Calculated properties

bare Cu(111) versus amorphous SiO2 with 4.1 OH per nm², initial uptake of bis(cyclopentadienyl)cobalt after the inhibitor (dimethylamino)trimethylsilane (100 Pa; a layer with a one-molecule gap in each cell wherever it stays), precursor at 10 Pa by transition-state theory on r2SCAN+rVV10 (no better than guessing on published processes) (remark: this method missed its lab check on sticking probabilities; first steps on ideal surfaces, not a film's selectivity; one patch of a glass that a learned potential made; the slab has a lower form; this approach missed its lab check on selectivity; uptake on Cu(111) may be too high; uptake on SiO2 may be too high) => log10 of the uptake rate ratio of Cu(111) to SiO$_{2}$ at 150 °C 11.8, log10 of the uptake rate ratio of Cu(111) to SiO$_{2}$ at 250 °C 9.5